[ωB97M-V//PBE0-D3(BJ)] gaseous VCl3(NH2): ground-state 2S+1 = 2
[ωB97M-V//ωB97X-D3(BJ)] gaseous TaF3, name: tantalum trifluoride: 2S+1 (ground state) = 1
[ωB97M-V//PBE0-D3(BJ)] gaseous Mn(MeCp)2 (remark: a ground state's spin is unsure): ground-state 2S+1 = 2
[ωB97M-V//ωB97X-D3(BJ)] gaseous Mo(Me-amd), name: (N,N'-dimethylacetamidinato)molybdenum: 2S+1 (ground state) = 6
[ωB97M-V//ωB97X-D3(BJ)] gaseous Zn(NHMe)⁺, cation of: (methylamido)zinc (remark: a ground state's spin is unsure; the ion is at best metastable): 2S+1 (ground state) = 1
[ωB97M-V//ωB97X-D3(BJ)] gaseous HCN, name: hydrogen cyanide: 2S+1 (ground state) = 1
[ωB97M-V//ωB97X-D3(BJ)] gaseous POCl2⁺, cation of: dichlorooxophosphorus: 2S+1 (ground state) = 1
[ωB97M-V//ωB97X-D3(BJ)] gaseous Ni(MeCp)(OH)⁻, anion of: hydroxo(methylcyclopentadienyl)nickel: 2S+1 (ground state) = 2
[ωB97M-V//PBE0-D3(BJ)] gaseous Ru(iPr-amd)2(CO)2, iPr-amd: N,N'-diisopropylacetamidinato: ground-state 2S+1 = 1
[ωB97M-V//ωB97X-D3(BJ)] gaseous RuH2⁺, rearranged, cation of: ruthenium dihydride: 2S+1 (ground state) = 4
[ωB97M-V//ωB97X-D3(BJ)] gaseous NiCl2: multiplicity of the electronic ground state = 3
[ωB97M-V//PBE0-D3(BJ)] gaseous WCl5(OH2): ground-state 2S+1 = 2
[ωB97M-V//ωB97X-D3(BJ)] gaseous Rh(C2H4), name: (ethylene)rhodium: 2S+1 (ground state) = 2
[ωB97M-V//ωB97X-D3(BJ)] gaseous Bi(NMe2)⁺, cation of: (dimethylamido)bismuth: 2S+1 (ground state) = 2
[ωB97M-V//ωB97X-D3(BJ)] gaseous Ni(EtCp)(OH), name: (ethylcyclopentadienyl)(hydroxo)nickel: 2S+1 (ground state) = 3
[ωB97M-V//ωB97X-D3(BJ)] gaseous ZrCl2(OMe)⁻, anion of: dichloro(methoxo)zirconium: 2S+1 (ground state) = 1